We ran r2SCAN on Hg1 Mg1 S2 [Pmn2_1] (remark: doubtful) and found that its harmonic average of the effective mass of holes over crystal directions is 0.687 mₑ.
We ran HSE06 on Bi2 Hf3 P2 Ti1 [P3m1] and found that its D(E) averaged from about 0.4 eV below to about 0.4 eV above EF is 0.255 states/eV per atom.